DFT results

low-density a-InGaZnO4 (ρ = 5.24 g/cm³), O atom (bonded to 1 Ga and 2 Zn; 3.57 Å from the defect) at interstitial H (charge -1; as a hydroxyl; nearest metals Ga at 2.4 Å, Zn at 2.5 Å, Ga at 2.6 Å, Zn at 2.6 Å and Zn at 3.0 Å) / LAK on r2SCAN geometries (remark: such values missed their lab check; a learned potential made the glass; metals trap two of the electrons, and in HSE06 such forms are almost never as stable as charge +1; includes a lasting rearrangement of the glass; the sign means little, as η is near 1) / NQCC C_Q for ¹⁷O 4.14 MHz